DFT results

Q: What does PET-MAD-S 1.6 (machine-learned potential) give for Hf6TiN7 (space group R-3m)?
A: The elastic constant C44 is 180.3 GPa and the Poisson's ratio (Hill average) is 0.257.

Q: What does PBEsol give for Ba2CuAgAs2 (space group Amm2)?
A: The calculated band gap is 0.00 eV.

Q: What does r²SCAN give for the (100) facet of Cu2InSn (space group Pmmn, orthorhombic) (d_slab = 8.1 Å)?
A: The work function is 4.49 eV.

Task: estimate the PET-OMat-S (machine-learned potential) result for the (110) facet of RuPtNi2Al2 (space group P4mm, tetragonal) (d_slab = 9.9 Å).
Answer: surface energy 1.81 J/m2

Task: estimate the r²SCAN result for In2Al2P3As (space group Cm).
Answer: calculated widest gap near the Fermi level 1.468 eV and calculated gap between filled and empty levels 1.468 eV

Q: What does HSE06 give for the (010) facet of Nb2TiC3 (space group C2/m, monoclinic) (d_slab = 14.0 Å) (remark: doubtful: it includes the strain energy of another functional's geometry)?
A: The surface energy is 3.55 J/m2.

Q: What does r²SCAN give for a (110) thin film of MgZrAg (roughly 12 angstroms thick, using the ordered phase's crystallographic axes, outermost silver atoms replaced by zinc)?
A: The work function is 4.04 eV.

Q: What does HSE06@PBE give for Cd4TeSe3 (space group P-43m)?
A: The calculated band gap is 1.22 eV.

Task: estimate the PBEsol result for Fe3Al2Ge (space group P63/mmc, hexagonal).
Answer: calculated band gap 0.00 eV

Task: estimate the BEEF-vdW result for the (110) facet of Sc4ZrRh5 (space group P4/mmm, tetragonal) (d_slab = 9.1 Å).
Answer: work function 4.14 eV

Q: What does PBEsol give for the (11-20) facet of Hf4InC2As (space group P-6m2, hexagonal) (d_slab = 6.7 Å)?
A: The work function is 3.64 eV.

Task: estimate the HISS+SOC result for the (100) facet of PbClI (space group P4/nmm, tetragonal) (d_slab = 14.2 Å).
Answer: ionization energy 7.04 eV

Q: What does LDA give for IrN2 (space group P21/c)?
A: The formation energy is -0.37 eV/atom.

Q: What does HSE06 give for the (001) facet of Sc5ZrRu6 (space group Immm, orthorhombic) (d_slab = 13.5 Å)?
A: The work function is 4.00 eV.

Task: estimate the vdW-DF2 result for Pb substituting for In (4-fold site) in Ni3In7 (space group Im-3m) (1 in 28) (remark: doubtful: it includes the strain energy of another functional's geometry).
Answer: substitution energy 0.46 eV

Q: What does PBEsol give for a neutral La interstitial in La2Ag4ZnAl3 (space group C222) (30-atom cell)?
A: The largest shift of a host atom is 2.032 Å.

Task: estimate the SCAN+rVV10 result for Fe3Co8NiPd (space group Cm, monoclinic) (remark: doubtful: it includes the strain energy of another functional's geometry).
Answer: formation energy -0.05 eV/atom

Q: What does OFR2 give for Ta4Nb4Pb (space group Imm2, orthorhombic) (remark: doubtful: it includes the strain energy of another functional's geometry)?
A: The formation energy is 0.07 eV/atom.

Q: What does PBEsol give for the P_C defect (site 4 of 6) in Sn3Si5C6Ge2 (space group P1, triclinic) (sublattice concentration 1/12) (remark: doubtful: the cells may differ in a second way, such as a distortion that only some of them made, so their differences needn't come from the stated change)?
A: The substitution energy is 0.20 eV.

Task: estimate the BEEF-vdW result for the (101) facet of MgMn2Rh3 (space group P4/mmm, tetragonal) (d_slab = 11.4 Å).
Answer: density of states within about 0.2 eV of the Fermi level 0.925 states/eV per atom, spin polarisation near the Fermi level 47.79 % and largest spin moment on one atom 3.978 μB

Task: estimate the SevenNet-0 (machine-learned potential) result for the (11-20) facet of chromium gallium carbide (space group R-3m, rhombohedral) (d_slab = 7.1 Å).
Answer: surface energy 2.52 J/m2

Task: estimate the Stillinger-Weber (force field) result for Cd3HgS2SeTe (space group Amm2, orthorhombic).
Answer: bulk modulus 54 GPa

Task: estimate the PET-MAD-S 1.6 (machine-learned potential) result for the (100) facet of strontium zinc oxide (space group Pnma, orthorhombic) (d_slab = 8.7 Å) (remark: doubtful: the cells may differ in a second way, such as a distortion that only some of them made, so their differences needn't come from the stated change).
Answer: surface energy 1.24 J/m2

Task: estimate the LDA result for Sc6CuAuAl4 (space group I4/mmm, tetragonal).
Answer: density of states within about 0.4 eV of the Fermi level 0.744 states/eV per atom